At the optB88-vdW level, In2AlGaP2As2 (Fmm2, no. 42) shows an energy of mixing from InGaPAs and InAlPAs in the Pmm2 structure of 1.187 meV/atom.